Formula, Case, Functional, Remark, Initial-state N 1s binding-energy shift (relative to the mean line inside the Al0.25Ga0.75N) [eV]
SiO2 on the polar faces of Al0.25Ga0.75N, "model's only N atom bonded to two Al, one Ga and one Si in the Al0.25Ga0.75N in a stack", PBEsol on HSE06 geometries, atoms' shifts narrowly missed their lab check; one small model of the interface, -0.38
slab of Al0.25Ga0.75N with Si3N4-covered polar faces, model's only N atom bonded to three Ga and one H in the Al0.25Ga0.75N in a stack, PBEsol on HSE06 geometries, atoms' shifts narrowly missed their lab check; one small model of the interface, 0.51